First-principles data

We ran r²SCAN on Au₄In₂SnSb in Fmmm, orthorhombic and found that its states at the Fermi level per eV per atom of its element (Sb 5p) is 0.60.
When Ba3Sr in P-6m2 is calculated with r²SCAN, the states at the Fermi level per eV per atom of its element (Ba 5d) is 0.43 and the states at the Fermi level per eV per atom of its element (Sr 4d) is 0.31.
We ran r²SCAN on Ti₃Ta₃Pt₂ in Pmm2, orthorhombic and found that its states at the Fermi level per eV per atom of its element (Ti 3d) is 0.52, its states at the Fermi level per eV per atom of its element (Ta 5d) is 0.41 and its states at the Fermi level per eV per atom of its element (Pt 5d) is 0.15.
We ran r²SCAN on Pd8Sb2Te in C2/m and found that its states at the Fermi level per eV per atom of its element (Pd 4d) is 0.27, its states at the Fermi level per eV per atom of its element (Sb 5s) is 0.065, its states at the Fermi level per eV per atom of its element (Sb 5p) is 0.40, its states at the Fermi level per eV per atom of its element (Te 5s) is 0.079 and its states at the Fermi level per eV per atom of its element (Te 5p) is 0.51.
When Pt3In in I4/mmm is calculated with r²SCAN, the states at the Fermi level per eV per atom of its element (Pt 5d) is 0.82, the states at the Fermi level per eV per atom of its element (In 5s) is 0.015 and the states at the Fermi level per eV per atom of its element (In 5p) is 0.12.
When Nb₁₄FePt in P4/mmm, tetragonal is calculated with r²SCAN, the states at the Fermi level per eV per atom of its element (Nb 4d) is 0.64, the states at the Fermi level per eV per atom of its element (Fe 3d) is 0.80 and the states at the Fermi level per eV per atom of its element (Pt 5d) is 0.22.
When Sr₃La₃ScSe₈ in R3̄m, rhombohedral is calculated with r²SCAN+rVV10, the states at the Fermi level per eV per atom of its element (Sr 4d) is 0.32, the states at the Fermi level per eV per atom of its element (La 5d) is 0.86, the states at the Fermi level per eV per atom of its element (La 4f) is 0.10, the states at the Fermi level per eV per atom of its element (Sc 3d) is 0.58 and the states at the Fermi level per eV per atom of its element (Se 4p) is 0.042.
We ran r²SCAN+rVV10 on EuLu₂Po₄ in P2/m, monoclinic and found that its states at the Fermi level per eV per atom of its element (Eu 5d) is 0.006, its states at the Fermi level per eV per atom of its element (Eu 4f) is 0.34, its states at the Fermi level per eV per atom of its element (Lu 5d) is 0.005, its states at the Fermi level per eV per atom of its element (Lu 4f) is 0.00 and its states at the Fermi level per eV per atom of its element (Po 6p) is 0.005.
We ran r²SCAN+rVV10 on Ni₁₁Ge₂Te₄ in P4mm, tetragonal and found that its states at the Fermi level per eV per atom of its element (Ni 3d) is 0.54, its states at the Fermi level per eV per atom of its element (Ge 4s) is 0.014, its states at the Fermi level per eV per atom of its element (Ge 4p) is 0.25, its states at the Fermi level per eV per atom of its element (Te 5s) is 0.013 and its states at the Fermi level per eV per atom of its element (Te 5p) is 0.41.
We ran r²SCAN on Sc4AuGa3 in P4/mmm and found that its states at the Fermi level per eV per atom of its element (Sc 3d) is 0.74, its states at the Fermi level per eV per atom of its element (Au 5d) is 0.16, its states at the Fermi level per eV per atom of its element (Ga 4s) is 0.038 and its states at the Fermi level per eV per atom of its element (Ga 4p) is 0.20.
When ordered Mg₀.₇₅Hg₀.₂₅ in P6₃/mmc, hexagonal is calculated with r²SCAN, the states at the Fermi level per eV per atom of its element (Hg 5d) is 0.011.
We ran r²SCAN on Sc₂AuGa in P4/mmm, tetragonal and found that its states at the Fermi level per eV per atom of its element (Sc 3d) is 0.85, its states at the Fermi level per eV per atom of its element (Au 5d) is 0.18, its states at the Fermi level per eV per atom of its element (Ga 4s) is 0.032 and its states at the Fermi level per eV per atom of its element (Ga 4p) is 0.46.
We ran r²SCAN on HfNbSi₂P₂ in P4mm, tetragonal and found that its states at the Fermi level per eV per atom of its element (Hf 5d) is 0.31, its states at the Fermi level per eV per atom of its element (Nb 4d) is 0.39, its states at the Fermi level per eV per atom of its element (Si 3p) is 0.11 and its states at the Fermi level per eV per atom of its element (P 3p) is 0.17.
We ran r²SCAN on CaFeCoC2 in I-4m2 and found that its states at the Fermi level per eV per atom of its element (Ca 3d) is 0.21, its states at the Fermi level per eV per atom of its element (Fe 3d) is 0.78, its states at the Fermi level per eV per atom of its element (Co 3d) is 0.42 and its states at the Fermi level per eV per atom of its element (C 2p) is 0.23.
We ran r²SCAN on Heusler YAg₂In and found that its states at the Fermi level per eV per atom of its element (Y 4d) is 0.73, its states at the Fermi level per eV per atom of its element (Ag 4d) is 0.044, its states at the Fermi level per eV per atom of its element (In 5s) is 0.019 and its states at the Fermi level per eV per atom of its element (In 5p) is 0.33.
When FeAlO4 in I41md is calculated with r²SCAN+U, the states at the Fermi level per eV per atom of its element (Fe 3d) is 0.17, the states at the Fermi level per eV per atom of its element (Al 3p) is 0.004 and the states at the Fermi level per eV per atom of its element (O 2p) is 0.17.
We ran r²SCAN on TiNb₂Ir₅ in Pbam, orthorhombic and found that its states at the Fermi level per eV per atom of its element (Ti 3d) is 0.93, its states at the Fermi level per eV per atom of its element (Nb 4d) is 0.59 and its states at the Fermi level per eV per atom of its element (Ir 5d) is 0.35.
We ran r²SCAN on Y₄Ni₃Ga in Pmm2, orthorhombic and found that its states at the Fermi level per eV per atom of its element (Y 4d) is 0.69, its states at the Fermi level per eV per atom of its element (Ni 3d) is 0.29, its states at the Fermi level per eV per atom of its element (Ga 4s) is 0.021 and its states at the Fermi level per eV per atom of its element (Ga 4p) is 0.53.
When Ba6P2I3Cl in C2/m is calculated with r²SCAN+rVV10, the states at the Fermi level per eV per atom of its element (Ba 5d) is 0.74, the states at the Fermi level per eV per atom of its element (P 3p) is 0.048, the states at the Fermi level per eV per atom of its element (I 5p) is 0.032 and the states at the Fermi level per eV per atom of its element (Cl 3p) is 0.017.
When SrRh₆GeAs₃ in P6̄m2, hexagonal is calculated with r²SCAN, the states at the Fermi level per eV per atom of its element (Sr 4d) is 0.19, the states at the Fermi level per eV per atom of its element (Rh 4d) is 0.57, the states at the Fermi level per eV per atom of its element (Ge 4s) is 0.037, the states at the Fermi level per eV per atom of its element (Ge 4p) is 0.14, the states at the Fermi level per eV per atom of its element (As 4s) is 0.032 and the states at the Fermi level per eV per atom of its element (As 4p) is 0.25.
We ran r²SCAN on EuPdTl2 in Cmcm and found that its states at the Fermi level per eV per atom of its element (Eu 5d) is 0.44, its states at the Fermi level per eV per atom of its element (Eu 4f) is 0.53, its states at the Fermi level per eV per atom of its element (Pd 4d) is 0.19, its states at the Fermi level per eV per atom of its element (Tl 6s) is 0.076 and its states at the Fermi level per eV per atom of its element (Tl 6p) is 0.52.
When CoRhAs in P4/nmm, tetragonal is calculated with r²SCAN, the states at the Fermi level per eV per atom of its element (Co 3d) is 0.95, the states at the Fermi level per eV per atom of its element (Rh 4d) is 0.55, the states at the Fermi level per eV per atom of its element (As 4s) is 0.040 and the states at the Fermi level per eV per atom of its element (As 4p) is 0.10.
We ran r²SCAN on CsBa(CO₃)₂ in C2/c, monoclinic and found that its states at the Fermi level per eV per atom of its element (Ba 5d) is 0.12, its states at the Fermi level per eV per atom of its element (C 2p) is 0.001 and its states at the Fermi level per eV per atom of its element (O 2p) is 0.86.
We ran r²SCAN on Sc₃PtAu₂ in P4/mmm, tetragonal and found that its states at the Fermi level per eV per atom of its element (Sc 3d) is 0.67, its states at the Fermi level per eV per atom of its element (Pt 5d) is 0.23 and its states at the Fermi level per eV per atom of its element (Au 5d) is 0.093.